First-principles data

formula & space group & theory & result \\
\hline
Ba3Ir2Ga4 & C2/m & r2SCAN & ωp 2.63 eV; Fermi velocity vF (rms) 3.39 ×10⁵ m/s; ρλ 26.5 ×10⁻¹⁶ Ω m²; smallest principal plasma frequency 2.00 eV; ωp,max 3.09 eV; ρλ along the most favorable axis 20.0 ×10⁻¹⁶ Ω m² \\
Ti5Ge4 & P41212 & r2SCAN & ωp 1.92 eV; Fermi velocity vF (rms) 1.84 ×10⁵ m/s; ρλ 26.8 ×10⁻¹⁶ Ω m²; smallest principal plasma frequency 1.37 eV; ωp,max 2.15 eV; ρλ along the most favorable axis 22.3 ×10⁻¹⁶ Ω m² \\
Zr3NbAl8 & R3m & r2SCAN & ωp 3.15 eV; Fermi velocity vF (rms) 3.98 ×10⁵ m/s; ρλ 21.5 ×10⁻¹⁶ Ω m²; smallest principal plasma frequency 3.08 eV; ωp,max 3.29 eV; ρλ along the most favorable axis 20.5 ×10⁻¹⁶ Ω m² \\
SrCa4Au5 & P4/mmm & r2SCAN & ωp 5.93 eV; Fermi velocity vF (rms) 7.08 ×10⁵ m/s; ρλ 11.1 ×10⁻¹⁶ Ω m²; smallest principal plasma frequency 5.81 eV; ωp,max 5.99 eV; ρλ along the most favorable axis 10.7 ×10⁻¹⁶ Ω m² \\
LuNiSi3 & Cmmm & r2SCAN & ωp 4.41 eV; Fermi velocity vF (rms) 7.31 ×10⁵ m/s; ρλ 19.5 ×10⁻¹⁶ Ω m²; smallest principal plasma frequency 2.74 eV; ωp,max 5.17 eV; ρλ along the most favorable axis 14.8 ×10⁻¹⁶ Ω m² \\
BaMg4Au4 & P4_2/nmc & r2SCAN & ωp 4.26 eV; Fermi velocity vF (rms) 6.57 ×10⁵ m/s; ρλ 19.1 ×10⁻¹⁶ Ω m²; smallest principal plasma frequency 4.19 eV; ωp,max 4.30 eV; ρλ along the most favorable axis 18.8 ×10⁻¹⁶ Ω m² \\
Y6Ge3Se2S & C2/m & r2SCAN & ωp 2.03 eV; Fermi velocity vF (rms) 5.30 ×10⁵ m/s; ρλ 66.5 ×10⁻¹⁶ Ω m²; smallest principal plasma frequency 1.82 eV; ωp,max 2.18 eV; ρλ along the most favorable axis 58.4 ×10⁻¹⁶ Ω m² \\
In11Sn & P6/mmm & r2SCAN & ωp 8.20 eV; Fermi velocity vF (rms) 12.5 ×10⁵ m/s; ρλ 9.56 ×10⁻¹⁶ Ω m²; smallest principal plasma frequency 7.73 eV; ωp,max 8.43 eV; ρλ along the most favorable axis 9.32 ×10⁻¹⁶ Ω m² \\
Ta6Mo5Ir & Immm & r2SCAN & ωp 5.45 eV; Fermi velocity vF (rms) 6.18 ×10⁵ m/s; ρλ 10.8 ×10⁻¹⁶ Ω m²; smallest principal plasma frequency 5.22 eV; ωp,max 5.72 eV; ρλ along the most favorable axis 10.1 ×10⁻¹⁶ Ω m² \\
VCoNi14 & Amm2 & r2SCAN & ωp 3.63 eV; Fermi velocity vF (rms) 2.18 ×10⁵ m/s; ρλ 9.97 ×10⁻¹⁶ Ω m²; smallest principal plasma frequency 3.00 eV; ωp,max 4.01 eV; ρλ along the most favorable axis 8.01 ×10⁻¹⁶ Ω m² \\
La2RhIrGe4 & Amm2 & r2SCAN & ωp 4.53 eV; Fermi velocity vF (rms) 6.12 ×10⁵ m/s; ρλ 15.3 ×10⁻¹⁶ Ω m²; smallest principal plasma frequency 2.29 eV; ωp,max 5.63 eV; ρλ along the most favorable axis 10.1 ×10⁻¹⁶ Ω m² \\
Sn2AsTe & R-3m & r2SCAN+rVV10 & ωp 6.41 eV; Fermi velocity vF (rms) 8.55 ×10⁵ m/s; ρλ 11.2 ×10⁻¹⁶ Ω m²; smallest principal plasma frequency 5.87 eV; ωp,max 6.67 eV; ρλ along the most favorable axis 10.4 ×10⁻¹⁶ Ω m² \\
La2Ir4AuSb3 & P-4m2 & r2SCAN & ωp 2.98 eV; Fermi velocity vF (rms) 4.86 ×10⁵ m/s; ρλ 28.3 ×10⁻¹⁶ Ω m²; smallest principal plasma frequency 2.05 eV; ωp,max 3.35 eV; ρλ along the most favorable axis 22.0 ×10⁻¹⁶ Ω m² \\
Ca2Pd4Ga5 & Fmmm & r2SCAN & ωp 4.30 eV; Fermi velocity vF (rms) 5.75 ×10⁵ m/s; ρλ 16.5 ×10⁻¹⁶ Ω m²; smallest principal plasma frequency 3.79 eV; ωp,max 4.58 eV; ρλ along the most favorable axis 15.0 ×10⁻¹⁶ Ω m² \\
Ta2Au & Fmmm & r2SCAN & ωp 5.81 eV; Fermi velocity vF (rms) 6.41 ×10⁵ m/s; ρλ 9.87 ×10⁻¹⁶ Ω m²; smallest principal plasma frequency 4.63 eV; ωp,max 6.40 eV; ρλ along the most favorable axis 8.09 ×10⁻¹⁶ Ω m² \\
Ca2GaSbP & P2_1/m & r2SCAN+rVV10 & ωp 2.11 eV; Fermi velocity vF (rms) 3.37 ×10⁵ m/s; ρλ 40.3 ×10⁻¹⁶ Ω m²; smallest principal plasma frequency 1.49 eV; ωp,max 2.67 eV; ρλ along the most favorable axis 28.5 ×10⁻¹⁶ Ω m² \\
ScTiP2 & R-3m & r2SCAN & ωp 4.47 eV; Fermi velocity vF (rms) 4.88 ×10⁵ m/s; ρλ 12.8 ×10⁻¹⁶ Ω m²; smallest principal plasma frequency 4.38 eV; ωp,max 4.52 eV; ρλ along the most favorable axis 12.7 ×10⁻¹⁶ Ω m² \\
BaAu9Sb2 & R-3m & r2SCAN & ωp 3.55 eV; Fermi velocity vF (rms) 5.77 ×10⁵ m/s; ρλ 24.6 ×10⁻¹⁶ Ω m²; smallest principal plasma frequency 3.01 eV; ωp,max 3.80 eV; ρλ along the most favorable axis 21.9 ×10⁻¹⁶ Ω m² \\
Pd6Ag5As & Immm & r2SCAN & ωp 4.28 eV; Fermi velocity vF (rms) 6.48 ×10⁵ m/s; ρλ 18.2 ×10⁻¹⁶ Ω m²; smallest principal plasma frequency 3.92 eV; ωp,max 4.68 eV; ρλ along the most favorable axis 15.4 ×10⁻¹⁶ Ω m² \\
LaY2Au2Zn2Si4 & Immm & r2SCAN & ωp 3.83 eV; Fermi velocity vF (rms) 5.99 ×10⁵ m/s; ρλ 20.8 ×10⁻¹⁶ Ω m²; smallest principal plasma frequency 3.69 eV; ωp,max 4.02 eV; ρλ along the most favorable axis 18.8 ×10⁻¹⁶ Ω m² \\
NbAl10 & Fd-3m & r2SCAN & ωp 2.24 eV; Fermi velocity vF (rms) 2.77 ×10⁵ m/s; ρλ 31.4 ×10⁻¹⁶ Ω m² \\
YPd6In5 & Cmmm & r2SCAN & ωp 5.07 eV; Fermi velocity vF (rms) 7.43 ×10⁵ m/s; ρλ 14.7 ×10⁻¹⁶ Ω m²; smallest principal plasma frequency 4.45 eV; ωp,max 5.89 eV; ρλ along the most favorable axis 11.6 ×10⁻¹⁶ Ω m² \\
Zr3Ni2Rh2As4 & Pm & r2SCAN & ωp 1.96 eV; Fermi velocity vF (rms) 1.73 ×10⁵ m/s; ρλ 25.0 ×10⁻¹⁶ Ω m²; smallest principal plasma frequency 1.40 eV; ωp,max 2.37 eV; ρλ along the most favorable axis 18.4 ×10⁻¹⁶ Ω m² \\
Y8CTe4S3 & R-3m & r2SCAN & ωp 2.24 eV; Fermi velocity vF (rms) 3.90 ×10⁵ m/s; ρλ 42.1 ×10⁻¹⁶ Ω m²; smallest principal plasma frequency 1.51 eV; ωp,max 2.53 eV; ρλ along the most favorable axis 34.5 ×10⁻¹⁶ Ω m² \\